Simulation summary

Within a fit to the RPA's screening (on r²SCAN's bands), Ca3Mg2Sb2Te2 (space group R-3m) is found to have an inverse range of the screening of 1.15 Å⁻¹.
Cs4ICl3 (space group Im-3m) was studied in a fit to the RPA's screening (on r²SCAN's bands), where its inverse range of the screening equals 1.23 Å⁻¹.
Within a fit to the RPA's screening (on r²SCAN's bands), demicheleite-(Cl) (BiSCl) is found to have an inverse range of the screening of 1.23 Å⁻¹.
cubic BN was studied in a fit to the RPA's screening (on r²SCAN's bands), where its inverse range of the screening equals 1.66 Å⁻¹.